Simulation summary

Cr1 Mo1 O7 V1 [P-1] / HSE06 / thermal-conductivity-weighted median phonon mean free path at 300 K from HSE06 BTE calculations 19.2 nm / fractional four-phonon scattering rate Γ4/Γ_tot of heat-carrying phonons at 300 K from the HSE06 Boltzmann transport equation (BTE) 25.9 %
Cs1 F6 Fe1 Ni1 [Imma] / HSE06 / thermal-conductivity-weighted median phonon mean free path at 300 K from HSE06 BTE calculations 1.5 nm / fractional four-phonon scattering rate Γ4/Γ_tot of heat-carrying phonons at 300 K from the HSE06 Boltzmann transport equation (BTE) 22.3 %
Ga8 Lu3 Os3 Sb1 [Pm-3m] / HSE06 / thermal-conductivity-weighted median phonon mean free path at 300 K from HSE06 BTE calculations 24.7 nm / fractional four-phonon scattering rate Γ4/Γ_tot of heat-carrying phonons at 300 K from the HSE06 Boltzmann transport equation (BTE) 6.7 %
ZnMnSi2O6 [C2/c] / HSE06 / thermal-conductivity-weighted median phonon mean free path at 300 K from HSE06 BTE calculations 12.0 nm / fractional four-phonon scattering rate Γ4/Γ_tot of heat-carrying phonons at 300 K from the HSE06 Boltzmann transport equation (BTE) 10.8 %
Mg2 O3 V1 [P-3m1] / HSE06 / thermal-conductivity-weighted median phonon mean free path at 300 K from HSE06 BTE calculations 25.8 nm / fractional four-phonon scattering rate Γ4/Γ_tot of heat-carrying phonons at 300 K from the HSE06 Boltzmann transport equation (BTE) 7.1 % / κL enhancement of the isotopically pure crystal over natural abundance at 300 K in HSE06 6.82 %
Ga1 La2 P1 [Cmcm] / HSE06 / thermal-conductivity-weighted median phonon mean free path at 300 K from HSE06 BTE calculations 29.6 nm / fractional four-phonon scattering rate Γ4/Γ_tot of heat-carrying phonons at 300 K from the HSE06 Boltzmann transport equation (BTE) 8.4 %
CaNiGe2O6 [C2/c] / HSE06 / thermal-conductivity-weighted median phonon mean free path at 300 K from HSE06 BTE calculations 20.6 nm / fractional four-phonon scattering rate Γ4/Γ_tot of heat-carrying phonons at 300 K from the HSE06 Boltzmann transport equation (BTE) 8.3 %
La3 Mo1 O6 [R-3] / HSE06 / thermal-conductivity-weighted median phonon mean free path at 300 K from HSE06 BTE calculations 96.1 nm / fractional four-phonon scattering rate Γ4/Γ_tot of heat-carrying phonons at 300 K from the HSE06 Boltzmann transport equation (BTE) 3.1 %
Ba2V3O9 [P21] / HSE06 / thermal-conductivity-weighted median phonon mean free path at 300 K from HSE06 BTE calculations 4.4 nm / fractional four-phonon scattering rate Γ4/Γ_tot of heat-carrying phonons at 300 K from the HSE06 Boltzmann transport equation (BTE) 19.3 %
Gd1 La1 O2 [R-3m] / HSE06 / thermal-conductivity-weighted median phonon mean free path at 300 K from HSE06 BTE calculations 79.1 nm / fractional four-phonon scattering rate Γ4/Γ_tot of heat-carrying phonons at 300 K from the HSE06 Boltzmann transport equation (BTE) 20.5 %
ordered Mg0.2Hg0.8Te [I-4m2] / HSE06 / thermal-conductivity-weighted median phonon mean free path at 300 K from HSE06 BTE calculations 52.2 nm / fractional four-phonon scattering rate Γ4/Γ_tot of heat-carrying phonons at 300 K from the HSE06 Boltzmann transport equation (BTE) 36.2 %
Cu1 F6 Sn1 [P-1] / HSE06 / thermal-conductivity-weighted median phonon mean free path at 300 K from HSE06 BTE calculations 9.2 nm / fractional four-phonon scattering rate Γ4/Γ_tot of heat-carrying phonons at 300 K from the HSE06 Boltzmann transport equation (BTE) 19.6 %